Formula	Space group	Case	Theory	Remark	Result
bare (100) facet of TiN	-	gain peak (mostly the umbrella of CH3 bonded to Si) in the infrared difference spectrum (after less before, reacting groups only, field normal to the surface, 20 cm-1 line width) of the step SiMe3Cl → SiMe3* + Cl*, supercell cross-section 1.2 nm²	r2SCAN+rVV10	such values missed their lab check in r2SCAN+rVV10; the product may have lower forms	ω$_{harm}$ 1299 cm⁻¹
clean (0001) surface of ruthenium	-	band of the rock of CH3 bonded to O (2 modes per cell) at the reacting site before the step OMe* → O* + CH3* (earlier: OMe is adsorbed alone), supercell cross-section 1.0 nm²	DFT (PBEsol)	such values missed their lab check in r2SCAN+rVV10	intensity-weighted ⟨ν̃_harm⟩ 1106 cm⁻¹
wurtzite GaN	No. 186	phosphorus–beryllium complex (P$_{N}$–Be$_{Ga}$), charge +1, C1 symmetry, local vibrational mode: the highest of 8	r2SCAN meta-GGA	-	harmonic vibrational wavenumber 838 cm⁻¹
Si(110) with adsorbed H covering the rest of the surface	-	band of the twist of SiH2 bonded to Ge and Si (mixed with the rock of SiH3 bonded to Si; one mode per cell) at the reacting site after the step Si2H6(g) → Si2H5* + H* (at two bonded surface atoms (bare Si and bare Ge)), supercell cross-section 1.3 nm²	DFT (PBEsol)	the product may have lower forms	ω$_{harm}$ 660 cm⁻¹
α-cristobalite SiO$_{2}$(101) surface with 4.9 single silanol groups per nm²	-	band of the C-C stretch of CH bonded to two C and Ru (mixed with the bend of CH bonded to two C and Ru; scissor of CH2 bonded to two C; the higher in wavenumber of 2 such; one mode per cell) at the reacting site after the step Ru(chd)(CO)3 → Ru(chd)(CO)2* + CO (chd = 1,3-cyclohexadiene), supercell cross-section 1.6 nm²	rev-vdW-DF2	such values missed their lab check in r2SCAN+rVV10; the product may have lower forms	ω$_{harm}$ 1430 cm⁻¹
amorphous InGaZnO4 with 6.9 OH per nm²	-	band of the C-H stretch of CH bonded to two C and O (one mode per cell) at the reacting site before the step O-AlMe(OiPr)* + H2O → O-Al(OH)(OiPr)* + CH4 (earlier: AlMe2(OiPr) monomer binds at O-H and loses Me as CH4), 1.2 nm² cell	r2SCAN+rVV10	such values missed their lab check in r2SCAN+rVV10; one small patch, and a learned potential made the glass	ω$_{harm}$ 3000 cm⁻¹; anharmonic vibrational frequency in the Morse approximation 2867 cm⁻¹; harmonic wavenumber ν̃ of the deuterated analogue (D instead of H) 2211 cm⁻¹
amorphous Si$_{3}$N$_{4}$ surface terminated with 4.3 NH$_{2}$ and 4.3 NH groups per nm²	-	band of the symmetric N-H stretch of hydrogen-bonded NH2 bonded to Si (one mode per cell) at the reacting site after the step N-H* + HfCl4 → N-HfCl3* + HCl, supercell cross-section 1.2 nm²	rev-vdW-DF2	such values missed their lab check in r2SCAN+rVV10; one small patch, and a learned potential made the glass; the product may have lower forms	ω$_{harm}$ 3375 cm⁻¹
hydroxyl-covered wurtzite-type ZnO(0001) with 5.6 bridged OH groups per nm²	-	band of the Zn-O stretch of O bonded to Mo and Zn (2 modes per cell) at the reacting site after the step O-H* + MoO2Cl2 → O-MoO2Cl* + HCl, supercell cross-section 1.1 nm²	DFT (PBEsol)	such values missed their lab check in r2SCAN+rVV10; the slab has an unscreened polarization field; the product may have lower forms	intensity-weighted ⟨ν̃_harm⟩ 417 cm⁻¹
tungstenite (WS$_{2}$)	No. 194	hydrogen–chlorine complex (H$_{i}$–Cl$_{S}$), 2H polytype, at the measured lattice, charge -1, Cs symmetry, local vibrational mode: the highest of 5, mainly a stretch of W-H	RPBE	-	harmonic vibrational wavenumber 1370 cm⁻¹
rutile GeO2	P42/mnm	Al on Ge's site next to interstitial H, charge 0, C1 symmetry, local vibrational mode: the 3rd highest of 4, a bend or wag of H across its bond to O	RPBE at r2SCAN's lattice	may lie within the host's longitudinal optical band	harmonic vibrational wavenumber 886 cm⁻¹
monoclinic HfO$_{2}$(001) after amination, bearing bridging NH$_{2}$ at 3.8 nm⁻² and bridging OH at 3.8 nm⁻²	-	gain peak (mostly the antisymmetric deformation of CH3 bonded to Si) in the infrared difference spectrum (after less before, reacting groups only, field normal to the surface, 20 cm-1 line width) of the step N-H* + SiMe3(NMe2) → N-SiMe3* + HNMe2, supercell cross-section 1.1 nm²	r2SCAN+rVV10	such values missed their lab check in r2SCAN+rVV10; the product may have lower forms	ω$_{harm}$ 1462 cm⁻¹
OH/H-terminated AlN(10$\bar{1}$0) (one OH on each surface Al, one H on each surface N)	-	band of the antisymmetric Hf-N stretch of N bonded to two C and Hf (mixed with the rock of CH3 bonded to N; skeletal bend at N bonded to two C and Hf; 2 modes per cell) at the reacting site after the step O-H* + Hf(NMe2)4 → O-Hf(NMe2)3* + HNMe2, supercell cross-section 0.9 nm²	DFT (PBEsol)	the product may have lower forms	intensity-weighted ⟨ν̃_harm⟩ 507 cm⁻¹
clean (111) surface of iridium	-	band of the antisymmetric N-C stretch of CH3 bonded to N (mixed with the rock of CH3 bonded to N; the higher in wavenumber of 2 such; one mode per cell) at the reacting site before the step SiMe3* → SiMe2* + Me* (earlier: SiMe3(NMe2) dissociates at its bond to NMe2), supercell cross-section 1.0 nm²	DFT (PBEsol)	such values missed their lab check in r2SCAN+rVV10	ω$_{harm}$ 1124 cm⁻¹
clean (111) surface of rhodium	-	band of the rock of CH3 bonded to three Rh (2 modes per cell) at the reacting site after the step InMe3 → InMe2* + Me*, supercell cross-section 1.0 nm²	rev-vdW-DF2	such values missed their lab check in r2SCAN+rVV10; the product may have lower forms	intensity-weighted ⟨ν̃_harm⟩ 460 cm⁻¹
surface-hydroxylated α-Al$_{2}$O$_{3}$(0001) with bridge-bonded OH at an areal density of 15.3 nm⁻²	-	band of the bend of OH bonded to two Al and Ti (mixed with the bend of OH bonded to two Al; the 3rd highest in wavenumber of 4 such; one mode per cell) at the reacting site after the step O-SiMe3* + TiCl4 → O-TiCl3* + SiMe3Cl (earlier: SiMe3(NMe2) binds at O-H and loses NMe2 as HNMe2), supercell cross-section 1.4 nm²	r2SCAN+rVV10	such values missed their lab check in r2SCAN+rVV10; the product may have lower forms	ω$_{harm}$ 928 cm⁻¹
monoclinic ZrO2	P21/c	Mg on Zr's site next to N on O's site, charge +3, at a 3-fold site of O, C1 symmetry, local vibrational mode: the 3rd highest of 3	HSE06 at r2SCAN's lattice	its lab check passed, but had no case like this	harmonic vibrational wavenumber 887 cm⁻¹
clean (110) surface of tungsten	-	band of the C-H stretch of CH bonded to two C and W (the 2nd highest in wavenumber of 3 such; one mode per cell) at the reacting site after the step aniline → NHPh* + H* (aniline dissociates at a bond to H), supercell cross-section 1.1 nm²	rev-vdW-DF2	such values missed their lab check in r2SCAN+rVV10; the product may have lower forms	ω$_{harm}$ 3032 cm⁻¹
diamond-cubic Ge	No. 227	silicon–boron complex (Si$_{Ge}$–B$_{Ge}$), at the measured lattice, charge -1, C3v symmetry, local vibrational mode: the highest of 4, mainly a stretch of Si-B	DFT (PBEsol)	-	ω$_{harm}$ (64-site cell, 1 k-point) 592 cm⁻¹
tetragonal TiSrO$_{3}$	No. 140	hydrogen–aluminum complex (H$_{i}$–Al$_{Ti}$), charge 0, C1 but nearly Cs symmetry, local vibrational mode: the 3rd highest of 3, a bend or wag of H across its bond to O	HSE06 at r2SCAN's lattice	the perfect host has unstable modes in r2SCAN; may lie within the host's longitudinal optical band	harmonic vibrational wavenumber 885 cm⁻¹
cubic In$_{2}$O$_{3}$	-	titanium–nitrogen complex (Ti$_{In}$–N$_{O}$), charge 0, C1 symmetry, local vibrational mode: the 2nd highest of 3, mostly of atoms other than the defect's N, in a phonon gap	HSE06 at r2SCAN's lattice	its lab check passed, but had no case like this; the structure may be metastable in r2SCAN	harmonic vibrational wavenumber 271 cm⁻¹
4H-SiC	No. 186	phosphorus–arsenic complex (P$_{Si}$–As$_{Si}$), 4H polytype, charge 0, Cs symmetry, local vibrational mode: the highest of 2, mainly a stretch of C-P	HSE06 at r2SCAN's lattice	the structure may be metastable in r2SCAN	harmonic vibrational wavenumber 1098 cm⁻¹
cubic Sc2O3	Ia-3	interstitial H next to interstitial H, charge 0, C1 symmetry, local vibrational mode: the 3rd highest of 4, mainly a rattling of the whole H2 molecule	RPBE at r2SCAN's lattice	the structure may be metastable in r2SCAN	harmonic vibrational wavenumber 882 cm⁻¹
clean (110) surface of molybdenum	-	band of the bend of CH bonded to two C and two Mo (mixed with the C-C stretch of CH bonded to two C and two Mo; C-C stretch of CH bonded to two C and Mo; the 2nd highest in wavenumber of 7 such; one mode per cell) at the reacting site before the step C5H5* → C5H4* + H* (earlier: Cp is adsorbed alone), supercell cross-section 1.1 nm²	rev-vdW-DF2	such values missed their lab check in r2SCAN+rVV10	ω$_{harm}$ 1255 cm⁻¹
A-type La$_{2}$O$_{3}$	-	strontium–aluminum complex (Sr$_{La}$–Al$_{La}$), charge -1, C1 but nearly Cs symmetry, local vibrational mode: the highest of 4, mainly a stretch of O-Al	PBEsol at r2SCAN's lattice	its lab check passed, but had no case like this	harmonic vibrational wavenumber 651 cm⁻¹
β-Ga$_{2}$O$_{3}$(010) with no adsorbed species	-	band of the Hf-Cl stretch of Cl bonded to Hf (one mode per cell) at the reacting site after the step HfCl4 → HfCl3* + Cl*, supercell cross-section 1.4 nm²	DFT (PBEsol)	such values missed their lab check in r2SCAN+rVV10; other bonds also changed, which the equation doesn't show; the product may have lower forms	ω$_{harm}$ 388 cm⁻¹
cubic Y$_{2}$O$_{3}$	-	hydrogen–hafnium complex (H$_{i}$–Hf$_{Y}$), charge -1, C1 symmetry, local vibrational mode: the 2nd highest of 3	PBEsol at r2SCAN's lattice	-	harmonic vibrational wavenumber 1063 cm⁻¹
ordered Hf$_{0.5}$Zr$_{0.5}$O$_{2}$	No. 7	carbon–aluminum complex (C$_{O}$–Al$_{Hf}$), polar orthorhombic phase, Hf and Zr in alternate (001) planes, charge +3, at a 3-fold site of O, C1 symmetry, local vibrational mode: the highest of 3	HSE06 at r2SCAN's lattice	its lab check passed, but had no case like this	harmonic vibrational wavenumber 1428 cm⁻¹
B1 MgO	-	nitrogen–lithium complex (N$_{O}$–Li$_{Mg}$), charge +3, Cs symmetry, local vibrational mode: the 3rd highest of 3, shared by the defect's Li and N	HSE06 at r2SCAN's lattice	its lab check passed, but had no case like this	harmonic vibrational wavenumber 750 cm⁻¹
clean (111) surface of aluminum	-	band of the antisymmetric C-H stretch of CH3 bonded to Si (6 modes per cell) at the reacting site before the step SiMe3* → SiMe2* + Me* (earlier: SiMe3(NMe2) dissociates at its bond to NMe2), supercell cross-section 1.1 nm²	DFT (PBEsol)	such values missed their lab check in r2SCAN+rVV10	intensity-weighted ⟨ν̃_harm⟩ 2998 cm⁻¹